Fr2AgInCl6 (Fm-3m), neutral Fr vacancy, 40-atom cell by PBEsol (remark: doubtful) -> net spin magnetisation per cell 1 μB
PtCu3 (Pm-3m), Ca substituting for Pt, 1 in 8 by BEEF-vdW (remark: doubtful: it includes the strain energy of another functional's geometry) -> energy of substitution 0.96 eV
cubic Y2O3, substitutional Sn on the Y site (site 1 of 2), 1/16 substitution by PBEsol -> energy of substitution 6.36 eV
SrCuAlN (P4/nmm) by r2SCAN -> a-axis lattice constant 3.763 angstrom, unit-cell parameter c 9.716 angstrom, ρ 4.638 g/cc, mean nearest-neighbour distance 2.180 angstrom, average distance from Al to the nearest atom 1.784 angstrom